DFT results

Within r²SCAN, Pb2PtO6 (Pnnm) is found to have a formation energy from the elements of -0.9 eV/atom.
A (103)-oriented surface of SrZnBi2 (I4/mmm) was studied in r2SCAN+rVV10, where its work function φ equals 3.3 eV.
Within r2SCAN, intrinsic part, bands filled at 300 K, Ba2CaBi2 (Cmc21) is found to have a SHC for spin along the spin-current direction (r2SCAN) of 1 ħ/e S/cm and a spin Hall conductivity σSH from the r2SCAN meta-GGA of -2 ħ/e S/cm.
Within r2SCAN+rVV10, K3GdI6 (C2) is found to have a lowest zone-center optical phonon frequency of 20 cm⁻¹.
Within derived from AMSET without the carriers' screening of phonons (r2SCAN's bands fitted to HSE06's, with spin-orbit coupling), and from the phonons' Boltzmann equation (r2SCAN+rVV10), CuMgAuSiTe4 (I-4) is found to have a dimensionless figure of merit at 600 K, optimized over hole concentration, with the phonon thermal conductivity scaled from 300 K of 1.68.
Hf3C2O (C2/m) was studied in r2SCAN+rVV10, from the optical spectrum, where its Drude plasma energy ħω_p equals 5.23 eV.
V2O5 (P4/n) was studied in HSEsol, where its magnetization M equals 0.0 μB per atom.
TiCrC2 (P63/mmc) was studied in r²SCAN, where its maximum local magnetic moment equals 0.65 Bohr magnetons, its magnetization equals 0.00 T, its magnitude of the spin polarisation of the Fermi-level density of states equals 0.00 % and its ferromagnetic stabilization energy relative to the lowest competing magnetic order equals -7 meV per magnetic atom.
Within r2SCAN+rVV10, Lu3PtAl3Ge2 (P-62m) is found to have an intermediate principal plasma energy normalized to the largest of 1, a fraction of incident solar radiation absorbed by a flat surface of 50 %, a T_vis (daylight, 10 nm thick film) of 20 %, a −ε1/ε2 at 633 nm of 0.00, a reflectance R at λ = 633 nm of 50 % and an absolute reflectance anisotropy between polarizations at 633 nm of 2 points.
RbY(SeO3)2 (Pnma) was studied in HSE, where its computed Eg^dir equals 5.77 eV and its computed band gap with SOC equals 5.74 eV.
In experiments on Li2GeO3 (Cmc21), the density is 3.53 g/cm³ (294 K). Li2GeO3 (Cmc21) was studied in r²SCAN, where its theoretical density equals 3.53 g cm⁻³, its signed distance to the hull of all other phases (positive above) equals 5 meV/atom and its atomization energy per atom equals 4.72 eV/atom.
Dy6TlSi2 (P-62m) was studied in r²SCAN, where its volume equals 26 Å³/atom.
Within HSE, Sb(TeO3)Cl (Pnma) is found to have a computed Eg^dir of 4.56 eV.
Experiment gives PbO2 (P42/mnm) an optical gap of 1.7 eV (β). Within HSE, β-PbO2 is found to have a computed bandgap energy of 0.0 eV.
Rb2InGe4As7 (Cm) was studied in HSE, where its computed bandgap energy equals 0.1 eV.
The (10-10) surface of Ti3PtC2 (P63/mmc) was studied in r²SCAN, where its work function φ equals 4.2 eV.
NiPt3Si4 (P21/m) was studied in r²SCAN, where its bulk modulus B0 equals 189 GPa.
Within r²SCAN, CuAlTe2 (I-42d) (temperature: 600, carriers: electrons, doping: 19) is found to have a thermoelectric power factor (PF) anisotropy ratio, best/worst axis, with electron doping optimised for the best axis (AMSET, T = 600 K) of 1.4, a peak n-type ZT at 600 K with an assumed lattice thermal conductivity of 1.24, a deformation potential Ξ of the conduction band of 2.5 eV and an electronic contribution to the dielectric constant as entered in AMSET of 8.6.
Within r²SCAN, Pd5Se2 (C2/c) is found to have a bulk modulus B0 of 128 GPa.
Within r2SCAN+rVV10, Cu3TaTeS3 (R3m) is found to have a volume of 21 Å³/atom.
Within r2SCAN+U, with HSE06's ε∞, calcite-type VBO3 (R-3c) is found to have an ε(0) of 9.
LaCdGa (C2/m) was studied in r²SCAN, where its lowest principal value of ρe-ph at 300 K from r2SCAN with any correction for spin-orbit interaction equals 63.53 uOhm cm.
Ba3SbBO3 (P63/mmc) (temperature: 900, bands: hse06, carriers: holes, doping: 19) was studied in AMSET without the carriers' screening of phonons (r2SCAN's bands fitted to HSE06's, without spin-orbit coupling), where its μp at 900 K from AMSET equals 2 cm²/(V s), its AMSET-calculated p-type mobility at 900 K along the axis with the second-highest mobility equals 0.0 cm²/(V s), its ratio of POP to total scattering rate for holes in the pristine crystal at T = 900 K equals 96 %, its hole POP scattering rate at 900 K (undoped crystal) equals 839.3 per ps, its hole mobility at p = 10¹⁹ cm⁻³ and 900 K (AMSET) equals 2 cm²/(V s) and its p-type conductivity at p = 10¹⁹ cm⁻³ and 900 K (AMSET) equals 3 S/cm.
Within r²SCAN, a (023)-oriented surface of AlTi2O5 (Cmcm) is found to have a work function φ of 3.6 eV.
Within GGA-PBEsol, RbLiZnS2 (I-4m2) (temperature: 300, grain: 50) is found to have a PBEsol phonon thermal conductivity in the c direction at 300 K from the Boltzmann transport equation of 1.49 W m⁻¹ K⁻¹.
Within HSE06+D3, ZnAlSbTe (R3m) is found to have a computed Eg^dir of 2.16 eV, a computed band gap with SOC of 1.91 eV, a theoretical density of 5.10 g cm⁻³ and a signed distance to the hull of all other phases (positive above) of 11 meV/atom.
Within AMSET without the carriers' screening of phonons (r2SCAN's bands fitted to HSE06's, with spin-orbit coupling), LiCuGa2Te4 (I-4) is found to have an n-type Seebeck coefficient S (10¹⁹ cm⁻³, 600 K, AMSET) of -300 uV/K and a Fröhlich scattering rate for electrons in the pristine material at 600 K of 49.7 per ps.
A (001)-oriented surface of Y11Ge10 (I4/mmm) was studied in r²SCAN, where its γ_surf equals 1.2 J/m^2.
Sr2AgIn3 (P3m1) was studied in r²SCAN, where its bulk modulus B0 equals 37 GPa.
Within r²SCAN, a (101)-oriented surface of La2C2Se (C2/c) is found to have a γ_surf of 0.6 J/m^2.
Cd5ZnO6 (C2/m) was studied in r²SCAN, where its magnetization M equals 0.0 μB per atom.
Within r2SCAN+rVV10, a (100)-oriented surface of CdBe4Te5 (I-4m2) is found to have a γ_surf of 0.5 J/m^2.